DFT results

pristine β-Ga2O3(010), reaction Ga* + Hacac(g) → Ga(acac)* + H* (on O) at a top Ga atom (originally bonded to 3 O), 1.37 nm² surface cell; RPBE//r²SCAN+rVV10 (remark: not checked against measurements; the surface is metastable, as it has a lower form); reaction energy of the ligand's uptake: -1.70 eV
LuRh2 Laves phase, crystal structure from r2SCAN; HSE06; mean Fermi velocity: 5.72 ×10⁵ m/s
native oxide of molybdenum, modeled as amorphous MoO3 with 4.1 OH per nm², reaction O-H* + MoOF4 → O-MoOF3* + HF, A = 1.46 nm², P = 10 Pa; transition-state theory on optB88-vdW//r²SCAN+rVV10 (remark: r2SCAN+rVV10 missed its lab check on sticking probabilities; a lower path may exist; from a constrained structure, not a true saddle; one patch of a glass that a learned potential made; other bonds change too; the product isn't quite the equation's; with estimated vibrations); log10 of the net rate per site in s⁻¹, ignoring competing reactions (150 °C): 2.0; log10 of the net rate per site in s⁻¹, ignoring competing reactions (250 °C): 2.2; log10 of the net rate per site in s⁻¹, ignoring competing reactions (350 °C): 2.2; log10 of the net rate per site in s⁻¹, ignoring competing reactions (450 °C): 2.1
the gas-phase ion-pair formation e⁻ + SiH(CF3) → SiH⁺ + CF3⁻ + e⁻; CCSD(T)//ωB97X-D3(BJ) (remark: not checked against measurements); thermochemical threshold energy at 0 K: 9.20 eV
nickel monoaluminide (Pm-3m), step along [1-10] on the (110) surface, (4 4 -1) vicinal, 11.4 Å terraces, step height 1 layer, no reconstruction, 2nd-lowest-energy edge termination (PBEsol, midpoint μ), min. CN = 7 at Ni, Al deficit 0.5 atoms/period vs bulk + terraces; LDA on rescaled PBEsol geometries (remark: the same calculation in r2SCAN+rVV10 missed its lab check); step formation energy per period (chemical potentials midway between the pure elements' limits): 951 meV; step formation energy per length (chemical potentials midway between the pure elements' limits): 237.0 meV/Å; step formation energy per period (Ni-rich, at pure Ni's chemical potential): 596 meV; step formation energy per period (Al-rich, at pure Al's chemical potential): 1306 meV
bare (110) face of molybdenum, reaction Ru(EtCp)2 → C14H17Ru* + H* (by C-H scission; Ru(EtCp)2 = bis(ethylcyclopentadienyl)ruthenium) at a full inhibitor layer of acetylacetone (enol) (bound by Hacac → C5H7O2* + ½ H2; 3.3 per nm²), less one molecule per cell,, 1.54 nm² supercell; r²SCAN+rVV10 (remark: not checked against measurements; an unconfirmed saddle); transition-state energy (relative to the separated reactants): 0.78 eV; activation barrier (from the adsorbed state): 1.64 eV; shift of the transition-state energy by the inhibitor (inhibited less uninhibited surface, each at its best site): 3.87 eV
SiH2OH* → SiH2* + OH* on Ru(10-15); harmonic transition-state theory on RPBE//rev-vdW-DF2 (remark: the barrier may be far too high, as the path may not begin at the reactant's lowest pose); log10 of the backward rate constant in s⁻¹ (300 °C, per site at unit coverages): 4.7
gaseous TaHF, name: fluorohydridotantalum; ωB97X-D3(BJ) (remark: a ground state's spin is unsure); Hirshfeld charge on the Ta atom: 0.41 e; Hirshfeld charge on the H atom: -0.17 e; Hirshfeld charge on the F atom: -0.23 e; Hirshfeld spin population on the Ta atom: 2.94; Hirshfeld spin population on the H atom: 0.04; Hirshfeld spin population on the F atom: 0.03
the reaction CH3C* + O* → CH2C* + OH* on Co(0001); harmonic transition-state theory on r²SCAN+rVV10//rev-vdW-DF2 (remark: the same calculation in rev-vdW-DF2 missed its lab check on barriers); log10 of the forward rate constant in s⁻¹ (200 °C, per site at unit coverages): 1.7; log10 of the forward rate constant in s⁻¹ (300 °C, per site at unit coverages): 3.6; log10 of the forward rate constant in s⁻¹ (400 °C, per site at unit coverages): 4.9; log10 of the backward rate constant in s⁻¹ (300 °C, per site at unit coverages): 5.3
silicon, Sc interstitial defect (Sc_i), charge 0, spin 3/2, about Td symmetry, nucleus: Si with 4 Si at 2.34 to 2.45 Å and 1 Sc at 2.79 Å, 2.79 Å from the atom with the most spin, mean of 6 alike; r²SCAN on HSE06 geometries (remark: the ground state is unsure; sensitive to the k-mesh; the isotropic part lacks core polarization); isotropic ²⁹Si hyperfine coupling a: -0.32 MHz; axial ²⁹Si hyperfine coupling b (A∥ = a + 2b): -2.65 MHz
AlN in the flat-layer P6_3/mmc-type hexagonal structure (planarity imposed), with Mg on 25% and Mo on 8.33% of cation sites, cell and ions relaxed to zero stress, single Al32Mg12Mo4N48 SQS cell; r²SCAN+rVV10 (remark: not checked against measurements); lattice constant a: 3.382 Å; lattice constant c: 4.223 Å
alpha-quartz SiO2(0001) bearing 9.7 geminal silanol groups per square nanometer, C atom (in C12H33HfN4; bonded to 3 H and C; C-C 1.51 Å) of reacted Hf(NEtMe)4 (turned into C12H33HfN4 (with H from the slab, on O)), θ = 0.70 nm⁻²; HSE06 ΔSCF on r²SCAN+rVV10 geometries (remark: its lab check passed, but had no case like this; other products may be lower); core-level C 1s binding energy (from the vacuum level of the adsorbate-free surface, calibrated to one measured line): 290.69 eV
gaseous 1-C4H8, name: 1-butene; PBE0-D3(BJ)//ωB97X-D3(BJ); vertical ionization energy: 9.58 eV; adiabatic ionization energy: 9.20 eV
the gas-phase dissociative electron attachment e⁻ + TiEtCl3 → TiEtCl2 + Cl⁻; CCSD(T)//ωB97X-D3(BJ) (remark: not checked against measurements; some of this molecule's thresholds have a large triples correction); thermochemical threshold energy at 0 K: 0.83 eV
dissociative electron capture by gaseous CH2FBr to give CHFBr + H⁻; ωB97M-V//ωB97X-D3(BJ) (remark: not checked against measurements); thermochemical threshold energy at 0 K: 3.45 eV
LiCu2Si (Fm-3m); TASK (remark: not checked against measurements); Fermi surface area summed over both spins: 33.2 Å⁻²; mean Fermi velocity: 11.7 ×10⁵ m/s; density of states at the Fermi level: 0.207 states/(eV atom)